First-principles data

Compound, Space group, Functional, Density of states within about 0.4 eV of the Fermi energy [states/eV per atom]
Ba5Zn3Cd3, "P-6m2, no. 187", optB86b-vdW, 0.916